Simulation summary

ZrInSn in Cmcm
functional: r2SCAN, from the Fermi surface
mean intraband plasma frequency: 4.33 eV

SrHgSn in P6₃mc, no. 186
functional: r2SCAN+rVV10, from the Fermi surface
mean intraband plasma frequency: 1.43 eV

MoBe in Cmcm
functional: r2SCAN, from the Fermi surface
mean intraband plasma frequency: 3.04 eV

AuSb in P63/mmc
functional: r2SCAN, from the Fermi surface
mean intraband plasma frequency: 8.00 eV

Sc₃TiN₄ in Pm3̄m, no. 221
functional: r2SCAN, from the Fermi surface
mean intraband plasma frequency: 4.40 eV

Cr₅B₃ in I4/mcm, no. 140
functional: r2SCAN, from the Fermi surface
mean intraband plasma frequency: 4.39 eV

Rh₄SnSb in Pmn2₁, no. 31
functional: r2SCAN, from the Fermi surface
mean intraband plasma frequency: 2.63 eV

Hf3C2N in P-3m1
functional: r2SCAN, from the Fermi surface
mean intraband plasma frequency: 5.50 eV

SrSn3 in R-3m
functional: r2SCAN, from the Fermi surface
mean intraband plasma frequency: 3.35 eV

Ba₅GeBr₄ in I4/m, no. 87
functional: r2SCAN, from the Fermi surface
mean intraband plasma frequency: 2.92 eV

CdBi₂ in Pnnm, no. 58
functional: r2SCAN+rVV10, from the Fermi surface
mean intraband plasma frequency: 5.91 eV

MgCu₂ Laves phase
functional: r2SCAN+rVV10, from the Fermi surface
mean intraband plasma frequency: 7.86 eV

In₃Se₂S₂ in R3̄m, no. 166
functional: r2SCAN, from the Fermi surface
mean intraband plasma frequency: 3.32 eV

Zr5Si2Sb2 in Cmce
functional: r2SCAN, from the Fermi surface
mean intraband plasma frequency: 1.99 eV

δ-TaN in Fm3̄m, no. 225
functional: r2SCAN, from the Fermi surface
mean intraband plasma frequency: 10.51 eV

Ag₃Al in Fm3̄m, no. 225
functional: r2SCAN, from the Fermi surface
mean intraband plasma frequency: 8.92 eV